Within r2SCAN+D3(BJ), CaPdO3 in P6_322 (remark: without LO-TO splitting) is found to have a top zone-centre optical mode of 622 1/cm.